Calculated properties

HNMe2 adsorbed on AlN(0001), with three F for every four top Al atoms, undissociated, 1.00 molecules/nm² by r2SCAN+rVV10 (remark: the slab has an unscreened polarization field; a bond of the surface opens) => shortest N-Al bond length between adsorbate and surface 2.00 Å, shortest donor-H-to-acceptor distance in N-H···F hydrogen bonds from the adsorbate 2.01 Å, largest-magnitude change in C-N bond length on adsorption (signed) 0.050 Å, largest-magnitude change in N-H bond length on adsorption (signed) 0.015 Å, largest-magnitude change in C-H bond length on adsorption (signed) -0.013 Å
SiMe2(NMe2)2 adsorbed on amorphous Al2O3 with 7.2 F per nm², undissociated, 0.90 molecules/nm² by r2SCAN+rVV10 (remark: one small patch, and a learned potential made the glass; the surface is metastable, as it has a lower form) => shortest N-Al bond length between adsorbate and surface 2.10 Å, largest-magnitude change in Si-N bond length on adsorption (signed) 0.098 Å, largest-magnitude change in C-N bond length on adsorption (signed) 0.056 Å, largest-magnitude change in Si-C bond length on adsorption (signed) -0.022 Å